We ran EAM (force field) on Co₈TaTi₃ (R3m) and found that its lowest zone-centre optic mode frequency (negative when imaginary) is 62.85 cm-1.
When a freestanding sheet of ordered Mo₀.₅W₀.₅S₂ (isotropic in-plane strain of +6%) is calculated with PBE, the lowest zone-centre optic mode frequency (negative when imaginary) is 128.9 cm-1.